First-principles data

Nb₈Rh₂₃Bi in P4/mmm, no. 123 was studied in r²SCAN, where its shear modulus of elasticity equals 139 GPa and its E-modulus equals 354 GPa.